Computed values

1. gaseous SiF3(NH2)⁻, doublet, anion of: aminotrifluorosilane: ωB97X-D3(BJ) (remark: the ion is at best metastable) widest F–Si–N angle 110 deg